TiCl4 on GaAs(110) with OH on all top Ga sites and H on all top As sites, one per site, coverage 0.74 × 10¹⁴ cm⁻², molecular state
functional: r2SCAN+rVV10
remark: the surface is metastable, as it has a lower form; at best metastable, as a reacted form is lower in r2SCAN+rVV10
shortest bond from adsorbate Ti to surface O: 2.08 Å
shortest hydrogen bond (O-H···Cl, from the surface's H to the acceptor): 2.45 Å
largest change in Ti-Cl bond length on adsorption: 0.079 Å

Ti(OiPr)4 adsorbed on TiN(111), with a full layer of O in the places of the next N, and H on one O in three, coverage 0.62 × 10¹⁴ cm⁻², molecular state
functional: vdW-DF2
remark: an idealized termination
shortest bond from adsorbate Ti to surface O: 2.52 Å